Calculated properties

Calculations on Al<sub>3</sub>RhIr<sub>2</sub> (P-3m1, no. 164) with PBEsol (remark: doubtful: it includes the strain energy of another functional's geometry) yield an energy of mixing from IrAl and RhAl in the Pm-3m structure of -0.483 meV/atom.